compound & case & method & remark & initial-state ΔBE(O 1s) vs. the O mean in the defect-free film [eV] & ΔE$_{B}$(O 1s, initial state) with respect to the same site in the defect-free cell [eV] \\
\hline
amorphous 1:2:1 indium-gallium-zinc oxide & O atom (bonded to 3 Ga; 2.48 Å from the defect) at an O vacancy holding one H (charge +1; as H on metal; the missing O was bonded to 1 In, 1 Ga and 1 Zn; nearest metals Ga at 1.8 Å, Zn at 2.3 Å, In at 2.6 Å, Ga at 3.2 Å and Zn at 3.3 Å) & r2SCAN & not checked against measurements; a learned potential made the glass; without the cell's charged background, about 0.2 eV higher per unit of positive charge; with the core hole its sign may differ & 0.76 & 0.07 \\
amorphous In-Ga-O with In:Ga = 2:1 & O atom (bonded to 2 In and 2 Ga; 3.91 Å from the defect) at an O vacancy (charge +2; the missing O was bonded to 3 In; nearest metals In at 2.2 Å, In at 2.3 Å, In at 2.5 Å, In at 3.4 Å and In at 3.4 Å) & r2SCAN & not checked against measurements; a learned potential made the glass; without the cell's charged background, about 0.2 eV higher per unit of positive charge; with the core hole its sign may differ & 0.85 & -0.01 \\
amorphous 1:1:2 indium-gallium-zinc oxide & O atom (bonded to 1 In, 1 Ga and 1 Zn; 2.96 Å from the defect) at an O vacancy (charge +2; the missing O was bonded to 1 Ga and 2 Zn; nearest metals Zn at 2.4 Å, Zn at 2.5 Å, Ga at 3.0 Å, Zn at 3.1 Å and Ga at 3.3 Å) & r2SCAN & not checked against measurements; a learned potential made the glass; without the cell's charged background, about 0.2 eV higher per unit of positive charge; with the core hole its sign may differ & -0.02 & 0.20 \\
amorphous In-Zn-O with In:Zn = 1:1 & O atom (bonded to 2 In and 2 Zn; 2.98 Å from the defect) at an O vacancy (charge +2; the missing O was bonded to 2 In and 2 Zn; nearest metals In at 2.1 Å, In at 2.2 Å, Zn at 2.4 Å, Zn at 2.7 Å and Zn at 3.3 Å) & r2SCAN & not checked against measurements; a learned potential made the glass; without the cell's charged background, about 0.2 eV higher per unit of positive charge; with the core hole its sign may differ & -0.22 & 0.07 \\
amorphous 10:1:1 indium-gallium-zinc oxide & O atom (bonded to 1 In and 2 Ga; 3.81 Å from the defect) at an O vacancy with one H 2.3 Å away (charge -1; as H on metal; the missing O was bonded to 3 In; the metals nearest to the vacant site are In at 1.5 Å, In at 1.9 Å, In at 2.3 Å, In at 3.1 Å and In at 3.5 Å) & r2SCAN & not checked against measurements; a learned potential made the glass; it may ionize in a larger cell; metals trap two of the electrons, and in HSE06 such forms are almost never as stable as charge +1; without the cell's charged background, about 0.2 eV higher per unit of positive charge; with the core hole its sign may differ & -0.01 & -0.08 \\
amorphous In-Ga-O with In:Ga = 1:5 & O atom (bonded to 1 In and 2 Ga; 2.98 Å from the defect) at an O vacancy holding two H (charge +2; as one H on metal and a hydroxyl; the missing O was bonded to 3 Ga; nearest metals Ga at 1.8 Å, Ga at 2.1 Å, Ga at 2.1 Å, Ga at 3.1 Å and Ga at 3.6 Å) & r2SCAN & not checked against measurements; a learned potential made the glass; without the cell's charged background, about 0.2 eV higher per unit of positive charge; with the core hole its sign may differ & 0.10 & 0.36 \\
amorphous 2:3:1 indium-gallium-zinc oxide & O atom (bonded to 3 In and 1 Ga; 3.71 Å from the defect) at interstitial H (charge +1; as a hydroxyl; nearest metals Ga at 2.3 Å, Zn at 2.5 Å, In at 2.6 Å, Ga at 3.0 Å and In at 3.2 Å) & r2SCAN & not checked against measurements; a learned potential made the glass; without the cell's charged background, about 0.2 eV higher per unit of positive charge; with the core hole its sign may differ & 0.33 & 0.04 \\
amorphous Ga-Zn-O with Ga:Zn = 5:1 & O atom (bonded to 2 Ga and 1 Zn; 3.94 Å from the defect) at an O vacancy (charge 0; the missing O was bonded to 3 Ga and 1 Zn; nearest metals Ga at 1.4 Å, Ga at 1.8 Å, Zn at 2.6 Å, Ga at 2.8 Å and Ga at 3.5 Å) & r2SCAN & not checked against measurements; a learned potential made the glass; includes a lasting rearrangement of the glass; with the core hole its sign may differ & 0.18 & 0.28 \\
amorphous In-Zn-O with In:Zn = 1:5 & O atom (bonded to 4 Zn; 3.05 Å from the defect) at an O vacancy holding one H (charge -1; as H on metal; the missing O was bonded to 1 In and 3 Zn; nearest metals Zn at 1.9 Å, Zn at 2.0 Å, Zn at 2.1 Å, In at 2.6 Å and Zn at 3.1 Å) & r2SCAN & not checked against measurements; a learned potential made the glass; metals trap two of the electrons, and in HSE06 such forms are almost never as stable as charge +1; without the cell's charged background, about 0.2 eV higher per unit of positive charge; with the core hole its sign may differ & -0.07 & -0.10 \\
amorphous In-Ga-O with In:Ga = 3:1 & O atom (bonded to 4 In; 2.71 Å from the defect) at interstitial H (charge +1; as a hydroxyl; nearest metals In at 2.4 Å, In at 2.4 Å, In at 2.8 Å, In at 2.9 Å and In at 2.9 Å) & r2SCAN & not checked against measurements; a learned potential made the glass; without the cell's charged background, about 0.2 eV higher per unit of positive charge; with the core hole its sign may differ & 0.32 & 0.41 \\
amorphous Ga-Zn-O with Ga:Zn = 1:5 & O atom (bonded to 4 Zn; 3.21 Å from the defect) at an O vacancy holding one H (charge -1; as H on metal; the missing O was bonded to 2 Ga and 1 Zn; nearest metals Ga at 1.6 Å, Zn at 2.0 Å, Ga at 2.9 Å, Zn at 3.0 Å and Zn at 3.3 Å) & r2SCAN & not checked against measurements; a learned potential made the glass; metals trap two of the electrons, and in HSE06 such forms are almost never as stable as charge +1; without the cell's charged background, about 0.2 eV higher per unit of positive charge; with the core hole its sign may differ & 0.22 & -0.07 \\
amorphous 3:1:1 indium-gallium-zinc oxide & O atom (bonded to 2 In and 2 Zn; 3.87 Å from the defect) at interstitial H (charge +1; as a hydroxyl; nearest metals In at 2.5 Å, Ga at 2.6 Å, In at 2.7 Å, In at 2.7 Å and In at 2.7 Å) & r2SCAN & not checked against measurements; a learned potential made the glass; without the cell's charged background, about 0.2 eV higher per unit of positive charge; with the core hole its sign may differ & -0.25 & 0.06 \\
amorphous Ga-Zn-O with Ga:Zn = 1:1 & O atom (bonded to 2 Ga and 2 Zn; to 2 Ga and 1 Zn without the defect; 2.91 Å from the defect) at an O vacancy holding two H (charge +2; as one H on metal and a hydroxyl; the missing O was bonded to 2 Ga and 1 Zn; nearest metals Ga at 1.5 Å, Zn at 2.4 Å, Ga at 2.5 Å, Zn at 3.1 Å and Zn at 3.3 Å) & r2SCAN & not checked against measurements; a learned potential made the glass; without the cell's charged background, about 0.2 eV higher per unit of positive charge; with the core hole its sign may differ & 0.22 & 0.67 \\
amorphous In-Ga-O with In:Ga = 1:2 & O atom (neighbours Ga at 1.80 Å (which has 4 O), In at 2.09 Å (5 O), In at 2.17 Å (6 O); 2.52 Å from the defect) at an O vacancy holding one H (charge -1; as H on metal; the missing O was bonded to 1 In and 3 Ga; nearest metals Ga at 1.4 Å, Ga at 2.0 Å, Ga at 2.3 Å, In at 3.1 Å and Ga at 3.3 Å) & r2SCAN & not checked against measurements; a learned potential made the glass; metals trap two of the electrons, and in HSE06 such forms are almost never as stable as charge +1; without the cell's charged background, about 0.2 eV higher per unit of positive charge; with the core hole its sign may differ & -0.85 & -1.70 \\
amorphous In-Ga-Zn oxide (In:Ga:Zn = 2:1:2) & O atom (bonded to 1 In and 3 Zn; 3.33 Å from the defect) at an O vacancy (charge 0; the missing O was bonded to 2 Ga and 1 Zn; nearest metals Ga at 1.3 Å, Zn at 1.9 Å, Ga at 2.7 Å, Zn at 2.8 Å and In at 3.4 Å) & r2SCAN & not checked against measurements; a learned potential made the glass; includes a lasting rearrangement of the glass; with the core hole its sign may differ & -0.28 & -0.02 \\
amorphous Ga-Zn-O with Ga:Zn = 1:2 & O atom (bonded to 2 Ga and 2 Zn; to 2 Ga and 1 Zn without the defect; 3.93 Å from the defect) at interstitial H (charge -1; as a hydroxyl; nearest metals Ga at 2.4 Å, Zn at 2.5 Å, Zn at 2.5 Å, Zn at 2.7 Å and Zn at 2.7 Å) & r2SCAN & not checked against measurements; a learned potential made the glass; metals trap two of the electrons, and in HSE06 such forms are almost never as stable as charge +1; includes a lasting rearrangement of the glass; without the cell's charged background, about 0.2 eV higher per unit of positive charge; with the core hole its sign may differ & 0.76 & 0.28 \\